Computed values

## rhombohedral Ba$_{3}$InPd$_{8}$ (space group R3m)
r²SCAN results
mean Bader basin volume V$_{Bader}$ of Ba: 22.6 Å³
mean Bader basin volume V$_{Bader}$ of Pd: 19.8 Å³
mean Bader basin volume V$_{Bader}$ of In: 21.4 Å³

## orthorhombic AlHfNb (space group Imma)
r²SCAN results
mean Bader basin volume V$_{Bader}$ of Hf: 17.6 Å³
mean Bader basin volume V$_{Bader}$ of Nb: 21.4 Å³
mean Bader basin volume V$_{Bader}$ of Al: 17.5 Å³